{"formula": "BeGeSi29N40", "sg": "P1", "xc": "r2SCAN", "E_form [eV atom⁻¹]": -1.22}
{"formula": "Heusler SnHfPd2", "xc": "r2SCAN", "E_form [eV atom⁻¹]": -0.71}